DFT results

Calculations on YNiGe (P6₃/mmc, No. 194) with PBEsol+DMFT yield a maximum dynamically screened moment of a d shell in the paramagnetic state of 0.080 μ_B, a largest unscreened (instantaneous) d-shell local moment of 1.016 μ_B and a quasiparticle mass renormalisation of 1.218. With PET-OMat-S (machine-learned potential), we obtain for PbSb2O6-type nickel(II) antimonate a volume per atom of 11.9 Å³/atom. With HSE06, we obtain for La₂NiP (Pnma, No. 62) a calculated band-gap energy of 0.00 eV. Calculations on Rh3Zn2As (P-3m1) (on the lattice of Rh3Zn2Sb) with PBEsol yield a density of electronic states g(E) within roughly 0.2 eV on either side of the Fermi level of 0.390 states/eV per atom. Calculations on LiCa₅Hg₅Sn (Imm2, No. 44) with HISS yield a calculated band-gap energy of 0.00 eV. With optPBE-vdW, we obtain for MnZn₂WO₆ (P1, No. 1) (↑↑ spin arrangement) a net spin moment of 0.50 Bohr magnetons per atom. Calculations on InBr₂I (P6₃/mmc, No. 194) with PBEsol (remark: doubtful: it relaxed to a cell whose proportions differ from the given one's by over 8%) yield a reciprocal of the direction-averaged inverse hole effective mass of 1.142 m_0, a single-crystal elastic constant C11 of 8.40 GPa, a single-crystal elastic constant C12 of 7.92 GPa, a single-crystal elastic constant C13 of 16.45 GPa, a single-crystal elastic constant C33 of 36.04 GPa and a single-crystal elastic constant C44 of -2.25 GPa. Calculations on Fe₅CoPd₂Ni₂ (P4/mmm, No. 123) with HISS yield a calculated band-gap energy of 0.00 eV. Calculations on Ti₅SnGa₂O₂ (Amm2, No. 38) with PBEsol+DMFT yield a maximum dynamically screened moment of a d shell in the paramagnetic state of 0.183 μ_B, a largest unscreened (instantaneous) d-shell local moment of 1.613 μ_B and a quasiparticle mass renormalisation of 1.235. With PBEsol, we obtain for YRu (P6₃/mmc, No. 194) an E_form of -0.19 eV per atom. With PET-OMAD-S (machine-learned potential), we obtain for BaCdPt (P4/nmm, No. 129) (under biaxial strain of +2.4% in the (001) plane, other dimensions fixed) an energy relative to the unstrained structure of 9.325 meV atom⁻¹ and an average in-plane stress (σ_xx + σ_yy)/2 (tensile > 0) of 2.256 GPa. With WC, we obtain for Co2AgAl4 (R-3m) (spins ferromagnetic) a net spin moment of 0.16 Bohr magnetons per atom. With PBEsol, we obtain for MnNiPt6 (I4/mmm) a density of electronic states g(E) within roughly 0.2 eV on either side of the Fermi level of 1.214 states/eV per atom, a spin polarisation near the Fermi level of 19.07 % and a maximum spin magnetic moment on a single atom of 3.244 μ_B. Calculations on Y₄Co₃Zn (Pmm2, No. 25) with WC yield a density of electronic states g(E) within roughly 0.2 eV on either side of the Fermi level of 1.043 states/eV per atom, a spin polarisation near the Fermi level of -23.65 % and a maximum spin magnetic moment on a single atom of 0.694 μ_B. Calculations on Y₃InTe₆ (R3m, No. 160) with r²SCAN+D3(BJ) yield a volume per atom of 33.8 Å³/atom. With HSE06+D3, we obtain for C₄H₄N₈O₂ (P2₁/c, No. 14) a CBM effective mass of 5.09 m_0. With AM05, we obtain for hexagonal dipalladium silicide a density of electronic states g(E) within roughly 0.2 eV on either side of the Fermi level of 0.205 states/eV per atom. Calculations on Fe₅Si₇ (I4mm, No. 107) with MACE-MPA-0 (machine-learned potential) yield a bulk modulus B of 148 GPa. With v2-sregTM, we obtain for CuAuSn₈ (C222, No. 21) (remark: doubtful) a density of electronic states g(E) within roughly 0.2 eV on either side of the Fermi level of 0.443 states/eV per atom. With OFR2, we obtain for δ′-Ti2N (I41/amd) a density of electronic states g(E) within roughly 0.2 eV on either side of the Fermi level of 0.434 states/eV per atom. Calculations on KNa2VSe4 (I-42m) with PBEsol yield a reciprocal of the direction-averaged inverse hole effective mass of 0.888 m_0. With TM, we obtain for PtW₂Te₃Se₃ (R3, No. 146) a calculated band-gap energy of 0.00 eV. With MACE-MPA-0 (machine-learned potential), we obtain for Rh₃Te₄ (R3̄m, No. 166) (remark: doubtful: it includes the strain energy of another functional's geometry) an E_form of -0.28 eV per atom. Calculations on LiSeO₂F (P2₁/m, No. 11) with r2SCAN yield a calculated band-gap energy of 3.48 eV. Calculations on molysite (FeCl3) (R-3) with MS2 (remark: not the ground state) yield a net spin moment of 0.25 Bohr magnetons per atom. Calculations on Ba₂MgF₆ (I4/mmm, No. 139) (+0.75% shear, axes [001] and [100]) with PBEsol yield a calculated lowest direct bandgap of 6.977 eV. With MS0, we obtain for strontium metatantalate (P3̄1m, No. 162) ((101̄0) in-plane biaxial strain of +1.2%) (remark: doubtful) a CBM effective mass of 1.70 m_0. With AM05, we obtain for Ca2Ni2O5 (P4/mmm) (+2.4% biaxial strain in the (110) plane) a density of electronic states g(E) within roughly 0.2 eV on either side of the Fermi level of 0.675 states/eV per atom. Calculations on LaAuAg (I4mm) with OFR2 yield a calculated band-gap energy of 0.00 eV. With GFN1-xTB (tight binding), we obtain for Pb₃CdSe₄ (P4/mmm, No. 123) (remark: without LO-TO splitting) a maximum zone-center phonon frequency (no LO-TO splitting) of 169 1/cm. Calculations on NiBiO₄ (I4₁md, No. 109) with OFR2 yield a density of electronic states g(E) within roughly 0.4 eV on either side of the Fermi level of 0.161 states/eV per atom, a spin polarisation near the Fermi level of 7.86 % and a maximum spin magnetic moment on a single atom of 0.837 μ_B. With BLYP, we obtain for Ag₃Cu₄ (I4/mmm, No. 139) ((001) in-plane biaxial strain of -2%) a density of electronic states g(E) within roughly 0.2 eV on either side of the Fermi level of 0.287 states/eV per atom.